{"compound": "Ag4Li4Se3S", "space_group": "Cm", "method": "DFT (r2SCAN)", "average bond length from S to its 7 closest atoms [Å]": 2.514, "average bond length from Se to its 7 closest atoms [Å]": 2.614}
{"compound": "La4O2Te3S", "space_group": "Cm", "method": "DFT (r2SCAN)", "average bond length from S to its 7 closest atoms [Å]": 3.208, "average bond length from Te to its 7 closest atoms [Å]": 3.333}